monoclinic Ag10InSn (#12) (biaxially strained by -3% in the (001) plane) was studied in hybrid DFT (HSE06) (remark: doubtful), where its density of states within about 0.4 eV of the Fermi level equals 0.258 states/eV per atom and its energy relative to the unstrained cell equals 3.893 meV/atom.
Within DFT (PBEsol), monoclinic NbRu4V7 (#8) is found to have a density of states within about 0.4 eV of the Fermi level of 0.836 states/eV per atom, a shear modulus (Hill average) of 108.2 GPa, a Young's modulus (Hill average) of 283.8 GPa, a highest zone-centre vibration of the computed cell of 344.5 cm⁻¹, an energy of mixing from V2Ru and Nb2Ru in the I4/mmm structure of 24.53 meV/atom and a Poisson's ratio (Hill average) of 0.311.
LuScB4 (Pmmm) was studied in DFT (LDA), where its density of states within about 0.4 eV of the Fermi level equals 0.294 states/eV per atom and its energy of mixing from ScB2 and LuB2 in the P6/mmm structure equals 8.253 meV/atom.
orthorhombic AuCaP (#38) was studied in DFT (PBEsol), where its density of states within about 0.4 eV of the Fermi level equals 0.254 states/eV per atom and its highest zone-centre vibration of the computed cell equals 347.4 cm⁻¹.